Simulation summary

Calculations on a titanium–oxygen defect pair (Ti_Hf–O_i) in monoclinic HfO2 with r2SCAN yield a binding energy (Ti_Hf⁰ + O_i⁺² → (Ti_Hf-O_i)⁺², > 0 is attractive) of 0.44 eV, a binding energy (Ti_Hf⁰ + O_i⁺¹ → (Ti_Hf-O_i)⁺¹, > 0 is attractive) of 0.31 eV, a binding energy (Ti_Hf⁰ + O_i⁰ → (Ti_Hf-O_i)⁰, > 0 is attractive) of 0.07 eV, a binding energy (Ti_Hf⁰ + O_i⁻² → (Ti_Hf-O_i)⁻², > 0 is attractive) of 0.27 eV, a binding energy (Ti_Hf⁻¹ + O_i⁻² → (Ti_Hf-O_i)⁻³, > 0 is attractive) of -0.04 eV and a binding energy (Ti_Hf⁻² + O_i⁻² → (Ti_Hf-O_i)⁻⁴, > 0 is attractive) of -0.28 eV.